Computed values

rev-vdW-DF2 run on LaN2 (space group C2/c) finished: volume per atom = 14.5 Å³/atom
r2SCAN meta-GGA run on InGd3O6 (space group R-3) finished: r2SCAN BTE mean free path Λ50 at 50% thermal conductivity accumulation at room temperature = 116.4 nm, 4ph scattering rate Γ_4ph normalised by the total rate for heat-carrying modes at room temperature (BTE with r2SCAN force constants) = 2.8 %
r2SCAN+rVV10 run on Tl5Nb2S4Br9 (space group Immm), (211) surface (remark: perhaps lowered by a distortion) finished: surface formation energy = 0.24 J/m^2
r2SCAN meta-GGA run on LaPdTl (space group P-62m) finished: rigidity modulus = 26 GPa, Young modulus = 70 GPa